Simulation summary

Nb$_{3}$Ru$_{4}$In (R$\bar{3}$m, #166) by GGA-PBEsol => density of states within about 0.4 eV of the Fermi energy 0.995 states/eV per atom
MgRhZn (I4mm), Li substituting for Mg, 1 in 9 by HISS => density of states within about 0.4 eV of the Fermi energy 0.197 states/eV per atom